{"formula": "CoAl", "sg": "Pm-3m", "case": "He trapped at a vacancy of Al", "xc": "PBEsol on rescaled r2SCAN geometries", "remark": "not checked against measurements; run without spin, though r2SCAN would give the crystal moments", "log10 of the vacancy-to-host-atom ratio at which half of the helium is trapped at 100 °C": -46.0, "log10 of the vacancy-to-host-atom ratio at which half of the helium is trapped at 400 °C": -25.5, "log10 of the vacancy-to-host-atom ratio at which half of the helium is trapped at 800 °C": -15.9}